First-principles data

Q: What does mTASK give for LiNaTe (F-43m, cubic)?
A: The hole eff. mass (directional harmonic avg.) is 0.860 m_e.

Task: estimate the HSE06+D3(BJ) result for Ta2NbVS8 (Pmm2) (remark: doubtful: the cell isn't fully relaxed).
Answer: DOS within ~0.4 eV of EF 0.155 states/eV per atom, electron spin polarization in an energy window around EF -52.91 % and highest spin moment of any atom 1.461 μ_B